Computed values

thermal ALD cycle Ni(CH2CHCH2)2/purge/1,3-cyclohexadiene/purge for Ni growth on Ni(111), doses: 10 Pa for 2 s then 100 Pa for 10 s, with 5 s purges, chd: 1,3-cyclohexadiene by a mean-field microkinetic model on optB88-vdW//rev-vdW-DF2 (worse than guessing on published processes) (remark: this model missed its lab check; the model has no sink for the precursor's carbon, so any that stays limits growth; unlimited, CVD-like growth from an endless supply of gas, with solid C favoured) → net growth per cycle (GPC) of Ni at 400 °C 0.43 atoms/nm²
thermal ALD of Ni2Si on Ni-terminated δ-Ni2Si(100) (axes b < a < c) from Ni(dmap)2, then SiH4, doses: 10 Pa for 2 s then 100 Pa for 10 s, with 5 s purges, dmap: 1-dimethylamino-2-propoxide by a mean-field microkinetic model on r²SCAN+rVV10//rev-vdW-DF2 (worse than guessing on published processes) (remark: this model missed its lab check; growth from the precursor alone may be false; the model has no sink for the precursor's carbon, so any that stays limits growth; saturation is unsure, as dense layers rebuild the surface; no growth of Ni2Si, with solid C favoured; that may be false, as this functional puts deposition too far uphill; not yet steady) → net growth per cycle (GPC) of Ni at 400 °C 0.026 atoms/nm², net growth per cycle (GPC) of Si at 400 °C 0.052 atoms/nm²